Calculated properties

free-standing (001) slab of monoclinic (P21/c) HfO$_2$ with 6 cation layers, 2×1 cell, bare, doped with 1 Al for Hf and 1 F for O per 53 Å² cell, dopants in the middle layers; one-shot HSE06 on r2SCAN+rVV10 orbitals and geometries (remark: not checked against measurements); solution energy per Al, taking up corundum and HF and giving off monoclinic HfO$_2$ and H$_2$O: 0.269 eV per Al